Simulation summary

Task: estimate the r²SCAN result for a substitutional C impurity at the Si site neighboring a substitutional F impurity at the O site in alpha-quartz silicon dioxide (space group No. 154) (charge +1, atom: C with 3 O at 1.28 to 1.29 Å, part of the defect).
Answer: Bader charge of C (ground state) 2.41 e